Computed values

hybrid DFT (HSE06) gives an As dangling bond backed by one each of As, Ga and In, with an Cl atom added, near the interface of Al₂O₃ on As-terminated In₀.₅Ga₀.₅As(001) (1.3 Å deep in In₀.₅Ga₀.₅As, measured from interface 2, its As-terminated (001) bottom face adjoining Al₂O₃) (remark: one site in one model; a lower structure may be missing; the passivant doesn't stay bonded at the defect; the defect moves or rebonds away from this site; this method missed its lab check) a transition level above valence band of In0.5Ga0.5As (-1/-2) of 0.51 eV.